DFT results

Formula & Symmetry & Theory & ΔH$_f$ [eV atom⁻¹] \\
\hline
barium aluminum fluoride Ba$_3$AlF$_9$ & Pnma & r2SCAN & -4.13 \\
Hf-Hg compound HfHg & P4/nmm & r2SCAN+rVV10 & -0.12 \\
S$_6$Sb$_3$Y & P2$_1$/m & r2SCAN & -0.78 \\
Sc2(CN2)3 & R-3c & r2SCAN & -0.87 \\
niobium aluminum carbide Nb$_4$AlC$_2$ & P6$_3$/mmc & r2SCAN & -0.60 \\
ISe$_4$V & C2/c & r2SCAN+D4 & -0.43 \\
sodium titanium fluoride NaTiF$_4$ & Pbcn & r2SCAN+U+rVV10 & -3.50 \\
D019 AlLa$_3$ & - & r2SCAN & -0.26 \\